First-principles data

trigonal Al3 Co1 Cu6 (space group P3m1)
functional: r²SCAN
lattice constant a: 2.660 Å
lattice constant c: 20.36 Å

monoclinic ordered Sc0.75Ga0.25N (space group C2/m)
functional: HSE06
lattice constant a: 10.33 Å
lattice constant b: 3.129 Å
lattice constant c: 5.442 Å
density: 4.985 g/cm³
mean distance to the nearest neighbour: 2.189 Å
β of the conventional cell: 99.20 °

tetragonal Al2 Sn1 Te1 (space group I-42d), germanium substitutional on tin (Ge_Sn), 1 in 8
functional: r²SCAN
lattice constant a: 6.195 Å
lattice constant c: 12.44 Å
mean distance from the doped site to its 4 nearest neighbours: 2.484 Å
change in volume per atom: -1.514 %

Sr2CaZn3Sn4 (space group C222)
functional: r²SCAN
lattice constant a: 6.668 Å
lattice constant b: 6.670 Å
lattice constant c: 12.01 Å

rhombohedral Mg1 S5 Se1 Zn5 (space group R3m), arsenic substitutional on sulfur (As_S) (site 4 of 5), 1 in 20
functional: r²SCAN
lattice constant a: 3.871 Å
lattice constant c: 57.52 Å
mean distance from the doped site to its 4 nearest neighbours: 2.486 Å
change in volume per atom: 0.709 %

Ni2Ge (space group P63/mmc)
functional: r²SCAN
lattice constant a: 3.978 Å
lattice constant c: 5.037 Å
experimental value: a = 3.95, c = 5.04 Å (NiAs type, composition may deviate from nominal)

hexagonal Al3 Co1 Sc3 Sn2 (space group P-62m)
functional: r²SCAN
lattice constant a: 6.961 Å
lattice constant c: 4.065 Å
density: 4.985 g/cm³
mean distance to the nearest neighbour: 2.631 Å
shortest distance between two atoms: 2.548 Å

tetragonal B2 V3 (space group P4/mbm), iridium substitutional on vanadium (Ir_V) (12-fold site), 1 in 18
functional: r²SCAN
lattice constant a: 5.703 Å
lattice constant c: 3.015 Å
mean distance from the doped site to its 12 nearest neighbours: 2.517 Å
change in volume per atom: 0.341 %